[r2SCAN meta-GGA] Ba2Ca3Si2N6 in C2/c: D_calc = 4.21 g/cm³, decomposition energy (negative if stable) = -4 meV/atom, cohesive energy E_c = 4.99 eV per atom
[r2SCAN meta-GGA] Hf₄Ge₂N₃ in P6₃/mmc: D_calc = 11.73 g/cm³, decomposition energy (negative if stable) = 141 meV/atom, cohesive energy E_c = 6.58 eV per atom, DOS(E_F) = 0.36 per eV per atom
[r2SCAN+rVV10] Al₂ZnTe₄ in Pmn2₁: D_calc = 4.89 g/cm³, cohesive energy E_c = 3.27 eV per atom; vs experiment: Al2ZnTe4 (phase not stated): density = 4.95 g/cm³ (defect chalcopyrite structure uncertain)
[r2SCAN+rVV10] Pb₃Zr₅ in P6₃/mcm: D_calc = 9.58 g/cm³, cohesive energy E_c = 5.30 eV per atom, DOS(E_F) = 0.544 per eV per atom
[r2SCAN+rVV10] Ni₁₂Ge₃Te₂ in I4mm: D_calc = 9.13 g/cm³, cohesive energy E_c = 4.69 eV per atom, DOS(E_F) = 0.352 per eV per atom
[r2SCAN+rVV10] In₇MnAg₈Te₁₂Se₃I in P1: D_calc = 5.83 g/cm³, decomposition energy (negative if stable) = 32 meV/atom, cohesive energy E_c = 3.07 eV per atom
[r2SCAN meta-GGA] Bi₅Ge₂O₁₂ in C2/m: D_calc = 8.68 g/cm³, decomposition energy (negative if stable) = 87 meV/atom, cohesive energy E_c = 4.19 eV per atom, DOS(E_F) = 0.12 per eV per atom
[r2SCAN+rVV10] Sn₉CsSe₁₂S₆ in P-3m1: D_calc = 3.94 g/cm³, decomposition energy (negative if stable) = 45 meV/atom, cohesive energy E_c = 3.46 eV per atom, DOS(E_F) = 0.23 per eV per atom